DFT results

Within optB88-vdW//r2SCAN+rVV10, the reaction MoCp2H2 → MoH(C5H5)2* + H* (MoCp2H2 = bis(cyclopentadienyl)dihydridomolybdenum) at a full inhibitor layer of (dimethylamino)trimethylsilane (bound by SiMe3(NMe2) → SiC5H14N* + ½ H2; 2.0 per nm²) on clean Mo(110) surface (surface cell area 1.54 nm²) (remark: not checked against measurements; the inhibitors move aside, over an unknown barrier) is found to have an E(adsorbed products) − E(separated reactants) of -1.56 eV. Within r2SCAN+rVV10, pyrrole adsorbed on amorphous SiO2 with 4.1 Si-CH3 per nm² (not dissociated, surface concentration 0.69E14 cm-2) (remark: one small patch, and a learned potential made the glass) is found to have an E_def(surface) of 0.03 eV, an adsorbate preparation energy of 0.01 eV, an adsorbate-slab interaction energy, excluding deformation energies of -0.72 eV and a dispersion component of the adsorption energy from the nonlocal correlation functional of -0.38 eV. Within r2SCAN ΔSCF on r2SCAN+rVV10 geometries, a C atom (bonded to 3 H and Al; one of 2 alike) of intact adsorbed AlMe2Cl on OH/H-terminated Si(100)-(2×1) (one of each per dimer, all OH on the same side of the dimer row) (at a coverage of 0.85/nm²) (remark: not checked against measurements) is found to have a C 1s CLS (reference: C bonded to 3 H and Al in AlMe2Cl gas) of -2.04 eV, an initial-state part of the C 1s shift (relative to C bonded to 3 H and Al in gaseous AlMe2Cl) of -1.00 eV and a final-state (screening) part of the C 1s shift (relative to C bonded to 3 H and Al in gaseous AlMe2Cl) of -1.04 eV. Within rev-vdW-DF2, the reaction Ni(tmeda)(C2H5)Cl* + H* → Ni(tmeda)Cl* + C2H6* on Al/Ni-terminated NiAl(110) (tmeda: tetramethylethylenediamine) (remark: this method missed its lab check; further bonds break past the saddle) is found to have a barrier height from the separately adsorbed reactants of 0.83 eV. Within HISS, an O vacancy near the interface of HfO₂/SiO₂ on Si(001) (2.6 Å into the amorphous SiO2 from interface 3, the second interface of SiO2 with HfO2, at a site bonded to 1 Hf + 1 Si) (remark: one site in one model; the same calculation in HSE06 missed its lab check) is found to have a Hubbard U of the defect level, U_eff, with q = +1 as the middle charge state of 0.08 eV. A surface N atom (bonded to 3 Si, and to Hf of the adsorbate; 0.3 Å below the adsorbate-free surface's top heavy atom) beside reacted HfCl4 (split into Cl2Hf (on N and Si) and 2 × Cl (on Si)) on clean (10-10) surface of β-Si₃N₄ (at a coverage of 0.76/nm²) was studied in PBEsol ΔSCF on r2SCAN+rVV10 geometries (remark: its lab check passed, but had no case like this; other products may be lower), where its N 1s BE (vs. E_vac of the adsorbate-free surface, one-point calibration to experiment) equals 404.59 eV and its E_B(N 1s) − E_B(substrate N 1s) equals 0.93 eV. gaseous HfCl4(CO)⁻ (doublet, anion of: carbonyltetrachlorohafnium) was studied in ωB97X-D3(BJ), where its net Hirshfeld charge on the Hf atom equals 0.45 e, its Hirshfeld net atomic charge on each chlorine equals -0.30 e, its charge on the carbonyl ligand from Hirshfeld population analysis equals -0.26 e, its Hirshfeld ρ_s(Hf) equals 0.33, its minimum Hirshfeld spin population on any Cl atom equals 0.02 and its highest Hirshfeld-partitioned spin population at a single Cl center equals 0.03. the rubidium–hafnium neutral-atom pair in isolation (lowest electronic state found, relative to the separated-atom limit) was studied in scalar-relativistic LDA (remark: not checked against measurements), where its potential energy of interaction with the atoms 0.35 Å apart equals 9047.1 eV, its potential energy of interaction with the atoms 0.4 Å apart equals 6180.0 eV, its potential energy of interaction with the atoms 0.45 Å apart equals 4357.6 eV, its potential energy of interaction with the atoms 0.5 Å apart equals 3123.8 eV, its potential energy of interaction with the atoms 0.6 Å apart equals 1632.8 eV and its potential energy of interaction with the atoms 0.7 Å apart equals 916.1 eV. the reaction H2* + F* → HF* + H* on Si-terminated tetragonal MoSi2(112) was studied in harmonic transition-state theory on RPBE//rev-vdW-DF2, where its log10 of the forward rate constant in s⁻¹ at 200 °C, per site at unit coverages equals -9.2, its log10 of the forward rate constant in s⁻¹ at 300 °C, per site at unit coverages equals -6.0, its log10 of the forward rate constant in s⁻¹ at 400 °C, per site at unit coverages equals -3.8 and its 300 °C reverse rate constant per site at unit coverages, log10(k/s⁻¹) equals 4.6. gaseous LaCl3(PH3) (name: trichloro(phosphine)lanthanum) was studied in B2GP-PLYP-D3(BJ)//ωB97X-D3(BJ) (remark: not checked against measurements), where its vertical ionization energy equals 10.66 eV, its first adiabatic ionization energy equals 9.27 eV, its vertical electron affinity equals 0.48 eV, its adiabatic electron affinity equals 1.01 eV and its vertical detachment energy of the anion equals 1.35 eV. Within r2SCAN+rVV10, ZrO₂ + 6.25 at.% Sn (cation basis), orthorhombic Pbca, antipolar (cell and ions relaxed to zero stress, single Zr₃₀Sn₂O₆₄ SQS cell) (remark: not checked against measurements) is found to have a pseudocubic lattice parameter, shortest axis of 5.030 Å, an intermediate pseudo-cubic cell parameter of 5.081 Å and a longest pseudocubic lattice parameter of 5.255 Å. The reaction MoCl5 → MoCl4* + Cl* at a full inhibitor layer of butanethiol (bound by BuSH → C4H9S* + ½ H2; 5.6 per nm²) on TiN(100) (clean surface) (surface cell area 1.78 nm²) was studied in r2SCAN+rVV10 (remark: other bonds change too; the inhibitors move aside, over an unknown barrier; the reference layer relaxed to a lower form), where its reacting Mo-Cl distance at the transition state equals 3.17 Å and its reacting Cl-Ti distance at the transition state equals 2.69 Å. a single F atom inserted into amorphous Ti₃₇Al₂₇C₃₆ (not ZPE-corrected, mean across cells) was studied in PBEsol on rescaled r2SCAN geometries (remark: not checked against measurements; a cell of the glass isn't fully settled; the glass itself settled at a site, which makes this unsure; a site's energy may be too low, if the glass itself settled; a most stable site has a host atom moved to another place, and a lower one may have been missed; a learned potential made the glass), where its solution energy E_sol at the lowest-energy site (per atom, referenced to F₂ gas) equals -3.67 eV. gaseous Mo(O)MeCl (name: chloro(methyl)oxomolybdenum) was studied in ωB97M-V//ωB97X-D3(BJ), where its Mo 4d contribution to the orbital occupied by the extra electron at the optimized anion geometry equals 70 %, its Mo 5s contribution to the orbital occupied by the extra electron at the optimized anion geometry equals 23 % and its rms radius of the anion orbital holding the extra electron after geometry relaxation equals 1.6 Å. Within HSE06 ΔSCF on r2SCAN geometries, the point defect Mo_Si in 4H-SiC (space group P6₃mc) (4H polytype, charge +2, on the Si site with 4 C at 1.89 to 1.90 Å, atom: C with 3 Si at 1.93 to 1.94 Å and 1 Mo at 1.94 Å, 1.9 Å from the defect) (remark: such values missed their lab check) is found to have a C 1s BE shift referenced to the same crystallographic site in the pristine host of 1.36 eV and a C 1s core-level binding energy shift relative to the average over C sites in the perfect crystal of 1.34 eV. PtF₆* + SiCl₃* → PtF₅* + SiCl₃F* on the Si-terminated PtSi(011) surface (b < a < c) was studied in optB88-vdW//rev-vdW-DF2 (remark: this method puts whole depositions too far uphill), where its ΔE of reaction with adsorbates at infinite separation equals -1.23 eV. Within detailed balance with unit sticking on RPBE//rev-vdW-DF2, Ru(10-15) with adsorbed H₂O (remark: the same calculation in rev-vdW-DF2 missed its lab check on binding energies) is found to have a base-10 logarithm of the desorption rate constant in s⁻¹ at 200 °C of 11.2, a base-10 logarithm of the desorption rate constant in s⁻¹ at 300 °C of 11.8 and a base-10 logarithm of the desorption rate constant in s⁻¹ at 400 °C of 12.2. thermal ALD of IrAl on Al/Ir-terminated IrAl(110) from Ir(acac)3, then AlH3(N(CH3)3) (doses: 10 Pa for 2 s then 100 Pa for 10 s, with 5 s purges, acac: acetylacetonate) was studied in a mean-field microkinetic model on RPBE//rev-vdW-DF2 (worse than guessing on published processes) (remark: this model missed its lab check; the model has no sink for the precursor's carbon, so any that stays limits growth; the cycles deposit an excess of the co-reactant's metal, with solid AlN favoured; the co-reactant alone keeps depositing its own metal), where its net Al deposition per ALD cycle at 400 °C equals 6.4e+06 atoms/nm² and its net Ir deposition per ALD cycle at 400 °C equals 0.00 atoms/nm². Within DFT (r2SCAN), an O atom (bonded to 3 In and 1 Zn; to 2 In and 2 Zn without the defect; 2.53 Å from the defect) at interstitial H (charge -1; as H on metal; nearest metals Zn at 1.6 Å, In at 1.9 Å, Zn at 2.4 Å, Zn at 2.7 Å and In at 2.8 Å) in amorphous In-Zn oxide (In:Zn = 1:1) (remark: not checked against measurements; a learned potential made the glass; usually not the lowest form at this charge; without the cell's charged background, about 0.2 eV higher per unit of positive charge; with the core hole its sign may differ) is found to have an O 1s binding energy shift in the initial-state approximation, relative to the O mean in the pristine film of -0.57 eV and an initial-state contribution to the O 1s binding energy shift, referenced to the same atom with no defect present of -0.29 eV. [Zn(CH₄N₂S)(H₂O)₅]2+ in water (octahedral, singlet, ligand bound by 1 S; ligand, in any protonation state: thiourea) was studied in ωB97M-V/SMD//B3LYP-D4 with no outer waters, where its E_HOMO equals -9.331 eV, its LUMO energy (may be a diffuse state) equals 0.323 eV, its continuum solvation energy equals -846.9 kJ/mol and its magnitude of the dipole moment with the center of mass as origin equals 9.79 D. Within ωB97X-D3(BJ), gaseous RhCp(chd) (name: (1,3-cyclohexadiene)(cyclopentadienyl)rhodium) is found to have a shortest center-to-ligand Rh-C distance of 2.086 Å, a maximum Rh–C distance (central atom to ligand) of 2.286 Å and a Cp-Rh-chd angle of 176 degrees. Sc_Ga–Mg_Ga in wurtzite GaN (space group P6₃mc) (charge -1, Cs symmetry, local vibrational mode: the 3rd highest of 3, in a phonon gap) was studied in HSE06 at r2SCAN's lattice (remark: its lab check passed, but had no case like this), where its harmonic frequency ω equals 369 cm-1. Within DD-PBE0, one N atom replacing one O atom in amorphous In-Ga-Zn oxide (In:Ga:Zn atomic ratio 1:3:2) (substituting for O that had Ga neighbors at 1.86, 1.87 and 2.19 Å and one In at 2.30 Å, Fermi energy at the conduction band edge, with respect to ½N₂ and ½O₂) (remark: a learned potential made the glass; not checked against measurements, and a related check on crystals missed; one site in one model; includes a lasting rearrangement of the glass) is found to have a formation energy in charge state +1 of 6.19 eV. Within DFT (r2SCAN), a Zn atom (bonded to 4 O; 2.27 Å from the defect) at interstitial H (charge -1; as H on metal; nearest metals Zn at 1.7 Å, Zn at 1.9 Å, Zn at 2.3 Å, Zn at 2.8 Å and Zn at 3.0 Å) in amorphous oxide of Ga and Zn in the atomic ratio 1:1 (remark: such values missed their lab check; a learned potential made the glass; usually not the lowest form at this charge; includes a lasting rearrangement of the glass) is found to have a QCC C_Q for Zn-67 of -20.8 MHz and an EFG asymmetry parameter η of 0.04.